Computed values

| Compound | Symmetry | System | Theory | Remark | ΔE_f [eV/atom] |
|---|---|---|---|---|---|
| monoclinic Zr3Se4Te2 | C2/m | freestanding sheet, layer count 1 | r2SCAN+D3(BJ) | - | -1.31 |
| monoclinic CsK2Cr3Te6 | C2/m | - | DFT-PBEsol | - | -0.49 |
| orthorhombic Zr2PdPt3Si4 | C222 | - | DFT-PBEsol | - | -0.89 |
| orthorhombic Sr3Sn2GeF18 | Immm | - | SevenNet-0 (machine-learned potential) | - | -3.04 |
| tetragonal BaMgAu | P4/nmm | - | DFT-r2SCAN | - | -0.58 |
| Y6As5Bi | C2/m | - | optB88-vdW | doubtful: it includes the strain energy of another functional's geometry | -1.51 |
| monoclinic LaSbO4 | C2/c | - | DFT-r2SCAN | - | -2.54 |
| tetragonal Nb4Ir5Zn | P4/mmm | - | vdW-DF3-opt1 | doubtful: it includes the strain energy of another functional's geometry | -0.49 |
| monoclinic Hg2Zn3S4Se | Cm | - | BEEF-vdW | doubtful: it includes the strain energy of another functional's geometry | -0.50 |
| orthorhombic Li3PS2O2 | Fmm2 | - | DFT-HSE06 | doubtful: it includes the strain energy of another functional's geometry | -1.69 |
| In3Ga2SbAs4 | Cm | - | DFT-PBEsol | - | -0.18 |
| tetragonal Y4Mn3Re3Ni2Si8 | I-42m | - | vdW-DF2 | doubtful: it includes the strain energy of another functional's geometry | -0.42 |
| tetragonal Hg3ZnSe4 | I-42m | - | DFT-PBEsol | - | -0.33 |
| trigonal La3Al3Ga2SnO14 | P321 | - | DFT-r2SCAN | - | -3.08 |
| orthorhombic Co5PdHfGe4 | Amm2 | - | AM05 | doubtful: it includes the strain energy of another functional's geometry | -0.40 |
| rhombohedral In7Te10 | R32 | - | vdW-DF2 | doubtful: it includes the strain energy of another functional's geometry | -0.25 |
| rhombohedral MgCdZn3Te5 | R3m | - | vdW-DF2 | doubtful: it includes the strain energy of another functional's geometry | -0.55 |
| trigonal BaSrZn6In | P3m1 | - | DFT (LDA) | doubtful: it includes the strain energy of another functional's geometry | -0.17 |
| Ta3Nb4Rh | P4/mmm | - | optB88-vdW | doubtful: it includes the strain energy of another functional's geometry | -0.13 |
| tetragonal HfIr8 | I4/mmm | - | DFT-HSE06 | doubtful: it includes the strain energy of another functional's geometry | -0.29 |
| cubic HfFeRhAl | F-43m | - | DFT-r2SCAN | doubtful: it includes the strain energy of another functional's geometry | -0.70 |
| Ba2CaMg3 | P4/mmm | - | optB86b-vdW | doubtful: it includes the strain energy of another functional's geometry | -0.08 |
| Ge2Si2C | Imm2 | - | AM05 | doubtful: it includes the strain energy of another functional's geometry | 0.41 |
| monoclinic Al5GaP2As4 | C2 | - | DFT-HSE06 | - | -0.25 |